Computed values

Task: estimate the DFT-r2SCAN result for LiO4TiV(110) surface (Imma, #74) (remark: on (110), nearest to O and V).
Answer: kinetic barrier to dissociative adsorption of NH3 gas with the r2SCAN meta-GGA 0.00 eV, dissociation barrier of adsorbed NH3 (r2SCAN) 1.03 eV, TS energy for NH3 bond scission calculated with the r2SCAN meta-GGA 0 eV and adsorption energy ΔE_ads of NH3 dissociated into neighboring fragments, calculated with r2SCAN -0.41 eV

Task: estimate the DFT-r2SCAN result for the (100) surface of LuNi4In (F-43m) (remark: on (100), with the saddle 0.40 eV below the gas).
Answer: kinetic barrier to dissociative adsorption of NH3 gas with the r2SCAN meta-GGA 0.00 eV

Task: estimate the DFT-r2SCAN result for the (01-18) surface of HfTiCN (R-3m) (remark: on (01−18), with the saddle 0.12 eV below the gas).
Answer: kinetic barrier to dissociative adsorption of NH3 gas with the r2SCAN meta-GGA 0.00 eV

Task: estimate the DFT-r2SCAN result for Ga3S11TeY15(122) surface (P1, #1) (remark: on the first side of (122), with the saddle 0.15 eV below the gas).
Answer: kinetic barrier to dissociative adsorption of NH3 gas with the r2SCAN meta-GGA 0.00 eV

Q: What does DFT-r2SCAN give for Al2Cu6HfSi2Zn2(010) surface (Immm, #71) (remark: on the HfZn2Si2 side of (010), with the saddle 0.22 eV below the gas)?
A: The kinetic barrier to dissociative adsorption of NH3 gas with the r2SCAN meta-GGA is 0.00 eV.

Task: estimate the DFT-r2SCAN result for the (101) surface of HfSiO (P4/nmm) (remark: on (101), with the saddle 0.24 eV below the gas).
Answer: kinetic barrier to dissociative adsorption of NH3 gas with the r2SCAN meta-GGA 0.00 eV

Q: What does DFT-r2SCAN give for CSc2Se(10-10) surface (P6_3/mmc, #194) (remark: on (10−10), with the saddle 0.35 eV below the gas)?
A: The kinetic barrier to dissociative adsorption of NH3 gas with the r2SCAN meta-GGA is 0.00 eV.

Q: What does DFT-r2SCAN give for the (010) surface of BaSi (Cmcm) (remark: on (010), nearest to Ba and Si)?
A: The kinetic barrier to dissociative adsorption of NH3 gas with the r2SCAN meta-GGA is 0.21 eV, the dissociation barrier of adsorbed NH3 (r2SCAN) is 0.72 eV, the TS energy for NH3 bond scission calculated with the r2SCAN meta-GGA is 0.21 eV and the adsorption energy ΔE_ads of NH3 dissociated into neighboring fragments, calculated with r2SCAN is -0.87 eV.

Task: estimate the DFT-r2SCAN result for the (010) surface of HfNb8WC8H2 (Cm) (remark: on (010), N next to Hf, H to C and Hf).
Answer: kinetic barrier to dissociative adsorption of NH3 gas with the r2SCAN meta-GGA 0.17 eV, dissociation barrier of adsorbed NH3 (r2SCAN) 1.24 eV and TS energy for NH3 bond scission calculated with the r2SCAN meta-GGA 0.17 eV

Q: What does DFT-r2SCAN give for Li4OSr(110) surface (P4/nmm, #129) (remark: on (110), with the saddle 0.04 eV below the gas)?
A: The kinetic barrier to dissociative adsorption of NH3 gas with the r2SCAN meta-GGA is 0.00 eV.

Q: What does DFT-r2SCAN give for NbSn3(111) surface (P4_2/mnm, #136) (remark: on (111), with the saddle 0.01 eV below the gas)?
A: The kinetic barrier to dissociative adsorption of NH3 gas with the r2SCAN meta-GGA is 0.00 eV.

Task: estimate the DFT-r2SCAN result for Ca2CrN3(010) surface (C2/c, #15) (remark: on (010), with the saddle 0.68 eV below the gas).
Answer: kinetic barrier to dissociative adsorption of NH3 gas with the r2SCAN meta-GGA 0.00 eV

Task: estimate the DFT-r2SCAN result for Ni14SiTi(100) surface (Amm2, #38) (remark: on the second side of (100), next to Ni).
Answer: kinetic barrier to dissociative adsorption of NH3 gas with the r2SCAN meta-GGA 0.44 eV, dissociation barrier of adsorbed NH3 (r2SCAN) 1.07 eV, TS energy for NH3 bond scission calculated with the r2SCAN meta-GGA 0.44 eV and adsorption energy ΔE_ads of NH3 dissociated into neighboring fragments, calculated with r2SCAN -0.85 eV

Task: estimate the DFT-r2SCAN result for As3Sc5Se2(10-12) surface (P-3m1, #164) (remark: on (10−12), with the saddle 0.22 eV below the gas).
Answer: kinetic barrier to dissociative adsorption of NH3 gas with the r2SCAN meta-GGA 0.00 eV

Task: estimate the DFT-r2SCAN result for the (310) surface of Y5SiTe4 (I4/m) (remark: on (310), with the saddle 0.04 eV below the gas).
Answer: kinetic barrier to dissociative adsorption of NH3 gas with the r2SCAN meta-GGA 0.00 eV

Q: What does DFT-r2SCAN give for the (100) surface of HfCoSn (F-43m) (remark: on (100), with the saddle 0.21 eV below the gas)?
A: The kinetic barrier to dissociative adsorption of NH3 gas with the r2SCAN meta-GGA is 0.00 eV.

Q: What does DFT-r2SCAN give for HoNi4Zn(111) surface (F-43m, #216) (remark: on the Ni side of (111), with the saddle 0.25 eV below the gas)?
A: The kinetic barrier to dissociative adsorption of NH3 gas with the r2SCAN meta-GGA is 0.00 eV.

Task: estimate the DFT-r2SCAN result for C4UZr3(10-1) surface (P2/c, #13) (remark: on (10−1), with the saddle 0.06 eV below the gas).
Answer: kinetic barrier to dissociative adsorption of NH3 gas with the r2SCAN meta-GGA 0.00 eV

Task: estimate the DFT-r2SCAN result for the (01-111) surface of Sc6As5Se (R3m) (remark: on the first side of (0 1 −1 11), with the saddle 0.64 eV below the gas).
Answer: kinetic barrier to dissociative adsorption of NH3 gas with the r2SCAN meta-GGA 0.00 eV

Q: What does DFT-r2SCAN give for SiSnSr2Zn2(011) surface (Pmmn, #59) (remark: on (011), N next to Sr, H to Sn and Sr)?
A: The kinetic barrier to dissociative adsorption of NH3 gas with the r2SCAN meta-GGA is 0.10 eV, the dissociation barrier of adsorbed NH3 (r2SCAN) is 0.87 eV and the TS energy for NH3 bond scission calculated with the r2SCAN meta-GGA is 0.1 eV.

Q: What does DFT-r2SCAN give for Al3As4Ga(110) surface (P-43m, #215) (remark: on (110), with the saddle 1.27 eV below the gas)?
A: The kinetic barrier to dissociative adsorption of NH3 gas with the r2SCAN meta-GGA is 0.00 eV.

Task: estimate the DFT-r2SCAN result for the (11-20) surface of CaGa2AlAs3 (R3m) (remark: on (11−20), with the saddle 0.22 eV below the gas).
Answer: kinetic barrier to dissociative adsorption of NH3 gas with the r2SCAN meta-GGA 0.00 eV

Q: What does DFT-r2SCAN give for Ba2BiC(110) surface (I-42d, #122) (remark: on (110), with the saddle 0.07 eV below the gas)?
A: The kinetic barrier to dissociative adsorption of NH3 gas with the r2SCAN meta-GGA is 0.00 eV.

Task: estimate the DFT-r2SCAN result for Al23S22Te14V(010) surface (P1, #1) (remark: on the second side of (010), with the saddle 0.58 eV below the gas).
Answer: kinetic barrier to dissociative adsorption of NH3 gas with the r2SCAN meta-GGA 0.00 eV

Task: estimate the DFT-r2SCAN result for Al6Cu6Hf(010) surface (Immm, #71) (remark: on the Al side of (010), with the saddle 0.08 eV below the gas).
Answer: kinetic barrier to dissociative adsorption of NH3 gas with the r2SCAN meta-GGA 0.00 eV

Q: What does DFT-r2SCAN give for the (101) surface of HfNi14Al (P4/mmm) (remark: on the HfNi7 side of (101), with the saddle 0.60 eV below the gas)?
A: The kinetic barrier to dissociative adsorption of NH3 gas with the r2SCAN meta-GGA is 0.00 eV.

Q: What does DFT-r2SCAN give for Al2Cu6Ga4Hf(101) surface (Immm, #71) (remark: on the first side of (101), with the saddle 0.18 eV below the gas)?
A: The kinetic barrier to dissociative adsorption of NH3 gas with the r2SCAN meta-GGA is 0.00 eV.

Q: What does DFT-r2SCAN give for Co16Fe10Ga13NbNi8(001) surface (Pmm2, #25) (remark: on the NbNi4Ga3 side of (001), with the saddle 0.32 eV below the gas)?
A: The kinetic barrier to dissociative adsorption of NH3 gas with the r2SCAN meta-GGA is 0.00 eV.

Q: What does DFT-r2SCAN give for the (101) surface of MoNi14Si (P4/mmm) (remark: on the MoNi7 side of (101), with the saddle 0.23 eV below the gas)?
A: The kinetic barrier to dissociative adsorption of NH3 gas with the r2SCAN meta-GGA is 0.00 eV.

Q: What does DFT-r2SCAN give for the (210) surface of CoNiB2 (P21/m) (remark: on (210), N next to B, H to Co)?
A: The kinetic barrier to dissociative adsorption of NH3 gas with the r2SCAN meta-GGA is 0.15 eV, the dissociation barrier of adsorbed NH3 (r2SCAN) is 1.14 eV and the TS energy for NH3 bond scission calculated with the r2SCAN meta-GGA is 0.15 eV.

Q: What does DFT-r2SCAN give for the (001) surface of Y3GaS2 (Immm) (remark: on (001), N next to Y, H to Ga and Y)?
A: The kinetic barrier to dissociative adsorption of NH3 gas with the r2SCAN meta-GGA is 0.02 eV, the dissociation barrier of adsorbed NH3 (r2SCAN) is 1.00 eV, the TS energy for NH3 bond scission calculated with the r2SCAN meta-GGA is 0.02 eV and the adsorption energy ΔE_ads of NH3 dissociated into neighboring fragments, calculated with r2SCAN is -0.77 eV.

Q: What does DFT-r2SCAN give for the (0001) surface of Ti3V2As3 (P63/mcm) (remark: on (0001), with the saddle 0.24 eV below the gas)?
A: The kinetic barrier to dissociative adsorption of NH3 gas with the r2SCAN meta-GGA is 0.00 eV.